Task: estimate the r2SCAN+rVV10 result for a surface O atom (bonded to Si, and to Zr of the adsorbate; 0.6 Å below the adsorbate-free surface's top heavy atom) beside reacted ZrCp(NMe2)3 (split into C9H17N2Zr (on O) and C2H6N (on Si)) on dehydrated a-SiO2 (strained, exposed Si sites, 1.4 free OH nm⁻²) (coverage 0.69 per nm²) (remark: one small patch, and a learned potential made the glass; the surface is metastable, as it has a lower form; other products may be lower).
Answer: d(O–Si) 1.60 angstrom and distance from surface O to the bonded Zr atom of the adsorbate 2.04 angstrom